Computed values

Task: estimate the the RPA on parting layers (on PBEsol's orbitals, with r2SCAN+rVV10's spacing and relaxation) result for VO(PO4) in P4/n.
Answer: ACFDT-RPA exfoliation energy E_exf 19.8 meV/Å²

Task: estimate the the RPA on parting layers (on PBEsol's orbitals, with r2SCAN+rVV10's spacing and relaxation) result for Mg2Ga2SeS4 in P3m1.
Answer: ACFDT-RPA exfoliation energy E_exf 13.1 meV/Å²

Task: estimate the the RPA on parting layers (on PBEsol's orbitals, with r2SCAN+D4's spacing and relaxation) result for ZnAs2O4 in P21/c.
Answer: ACFDT-RPA exfoliation energy E_exf 14.7 meV/Å²

Q: What does the RPA on parting layers (on PBEsol's orbitals, with r2SCAN+rVV10's spacing and relaxation) give for Na2Sn(OH)6 in P-3?
A: The ACFDT-RPA exfoliation energy E_exf is 22.4 meV/Å².

Task: estimate the the RPA on parting layers (on PBEsol's orbitals, with r2SCAN+rVV10's spacing and relaxation) result for SbPO4 in P21/m.
Answer: ACFDT-RPA exfoliation energy E_exf 28.7 meV/Å²

Task: estimate the the RPA on parting layers (on PBEsol's orbitals, with r2SCAN+D4's spacing and relaxation) result for α-ZrNI in Pmmn.
Answer: ACFDT-RPA exfoliation energy E_exf 11.7 meV/Å²

Task: estimate the the RPA on parting layers (on PBEsol's orbitals, with r2SCAN+rVV10's spacing and relaxation) result for Mg2Ga2Se5 in P-3m1.
Answer: ACFDT-RPA exfoliation energy E_exf 13.3 meV/Å²

Task: estimate the the RPA on parting layers (on PBEsol's orbitals, with r2SCAN+D4's spacing and relaxation) result for BiScTe3 in R3m.
Answer: ACFDT-RPA exfoliation energy E_exf 20.0 meV/Å²

Q: What does the RPA on parting layers (on PBEsol's orbitals, with optB88-vdW's spacing and relaxation) give for AlGeTe in R-3m?
A: The ACFDT-RPA exfoliation energy E_exf is 13.0 meV/Å².

Task: estimate the the RPA on parting layers (on PBEsol's orbitals, with r2SCAN+rVV10's spacing and relaxation) result for NaCHN4·H2O in Pmma.
Answer: ACFDT-RPA exfoliation energy E_exf 44.7 meV/Å²

Q: What does the RPA on parting layers (on PBEsol's orbitals, with r2SCAN+rVV10's spacing and relaxation) give for NaSn(HPO4)F in P21/c?
A: The ACFDT-RPA exfoliation energy E_exf is 25.3 meV/Å².

Task: estimate the the RPA on parting layers (on PBEsol's orbitals, with r2SCAN+rVV10's spacing and relaxation) result for InSbSe in Pm.
Answer: ACFDT-RPA exfoliation energy E_exf 16.0 meV/Å²